Computed values

DD-PBE0 + transition-state theory with r2SCAN prefactors predicts that hydrogen interstitial (H_i) in a-In-Ga-Zn-O with In:Ga:Zn = 1:4:1 (S4 (174-atom structural model)) (remark: a learned potential made the glass; the activation energy is too high, to judge by measurements) has a log10 of the defect's diffusivity in cm²/s (at 100 °C, Fermi level at the conduction band minimum, with trapping at charge -1) of -26.5, a log10 of the defect's diffusivity in cm²/s (at 200 °C, Fermi level at the conduction band minimum, with trapping at charge -1) of -21.2, a log10 of the defect's diffusivity in cm²/s (at 300 °C, Fermi level at the conduction band minimum, with trapping at charge -1) of -17.7 and a log10 of the defect's diffusivity in cm²/s (at 400 °C, Fermi level at the conduction band minimum, with trapping at charge -1) of -15.3.

HSE06 + transition-state theory with r2SCAN prefactors gives oxygen vacancy in low-density amorphous InGaZnO4 (4.75 g/cm³) (mean of the samples) (remark: a learned potential made the glass; not checked against measurements) a log10 of the defect's diffusivity in cm²/s (at 100 °C, Fermi level at the conduction band minimum, with trapping at charge 0) of -28.0, a log10 of the defect's diffusivity in cm²/s (at 200 °C, Fermi level at the conduction band minimum, with trapping at charge 0) of -22.3, a log10 of the defect's diffusivity in cm²/s (at 300 °C, Fermi level at the conduction band minimum, with trapping at charge 0) of -18.5 and a log10 of the defect's diffusivity in cm²/s (at 400 °C, Fermi level at the conduction band minimum, with trapping at charge 0) of -15.9.

HSE06 + transition-state theory with r2SCAN prefactors gives hydrogen interstitial (H_i) in a-In-Ga-Zn-O with In:Ga:Zn = 2:1:1 (S5 (171-atom structural model)) (remark: a learned potential made the glass; the activation energy is too high, to judge by measurements) a log10 of the defect's diffusivity in cm²/s (charge +1, at 100 °C) of -22.3, a log10 of the defect's diffusivity in cm²/s (charge +1, at 200 °C) of -17.8, a log10 of the defect's diffusivity in cm²/s (charge +1, at 300 °C) of -14.9 and a log10 of the defect's diffusivity in cm²/s (charge +1, at 400 °C) of -12.9.

HISS + transition-state theory with r2SCAN prefactors predicts that V_O in a-Ga-Zn-O (Ga:Zn = 2:1) (S2 (168-atom structural model)) (remark: a learned potential made the glass; not checked against measurements) has a log10 of the defect's diffusivity in cm²/s (charge +2, at 100 °C) of -27.1, a log10 of the defect's diffusivity in cm²/s (charge +2, at 200 °C) of -21.3, a log10 of the defect's diffusivity in cm²/s (charge +2, at 300 °C) of -17.6 and a log10 of the defect's diffusivity in cm²/s (charge +2, at 400 °C) of -14.9.

r2SCAN + transition-state theory gives oxygen vacancy in amorphous indium–gallium–zinc oxide (In:Ga:Zn atomic ratio 10:1:1) (mean of the samples) (remark: a learned potential made the glass; not checked against measurements) a log10 of the defect's diffusivity in cm²/s (at 100 °C, Fermi level at the conduction band minimum, with trapping at charge 0) of -18.1, a log10 of the defect's diffusivity in cm²/s (at 200 °C, Fermi level at the conduction band minimum, with trapping at charge 0) of -14.8, a log10 of the defect's diffusivity in cm²/s (at 300 °C, Fermi level at the conduction band minimum, with trapping at charge 0) of -12.6 and a log10 of the defect's diffusivity in cm²/s (at 400 °C, Fermi level at the conduction band minimum, with trapping at charge 0) of -11.1.

HISS + transition-state theory with r2SCAN prefactors gives hydrogen interstitial (H_i) in a-In-Ga-Zn-O with In:Ga:Zn = 1:3:6 (S6 (154-atom structural model)) (remark: a learned potential made the glass; the activation energy is too high, to judge by measurements) a log10 of the defect's diffusivity in cm²/s (at 100 °C, Fermi level at the conduction band minimum, with trapping at charge -1) of -15.6, a log10 of the defect's diffusivity in cm²/s (at 200 °C, Fermi level at the conduction band minimum, with trapping at charge -1) of -12.5, a log10 of the defect's diffusivity in cm²/s (at 300 °C, Fermi level at the conduction band minimum, with trapping at charge -1) of -10.5 and a log10 of the defect's diffusivity in cm²/s (at 400 °C, Fermi level at the conduction band minimum, with trapping at charge -1) of -9.1.

r2SCAN + transition-state theory predicts that V_O in a-In-Ga-O (In:Ga = 1:2) (S1 (180-atom structural model)) (remark: a learned potential made the glass; not checked against measurements; a lower path may be missing) has a log10 of the defect's diffusivity in cm²/s (charge +2, at 100 °C) of -16.0, a log10 of the defect's diffusivity in cm²/s (charge +2, at 200 °C) of -12.7, a log10 of the defect's diffusivity in cm²/s (charge +2, at 300 °C) of -10.5 and a log10 of the defect's diffusivity in cm²/s (charge +2, at 400 °C) of -9.0.